Simulation summary

We ran LAK on r2SCAN geometries on an In atom (bonded to 5 O; 3.39 Å from the defect) at an O vacancy holding one H (charge +1; as H on metal; the missing O was bonded to 1 In, 1 Ga and 2 Zn; nearest metals Zn at 1.6 Å, In at 2.2 Å, Zn at 2.6 Å, Ga at 3.1 Å and In at 3.4 Å) in amorphous InGaZnO4 (cooled at 270 K/ps) (remark: such values missed their lab check, which had only other elements; a learned potential made the glass; includes a lasting rearrangement of the glass; the sign means little, as η is near 1) and found that its ¹¹⁵In quadrupole coupling C_Q (eQV_zz/h) is -117 MHz.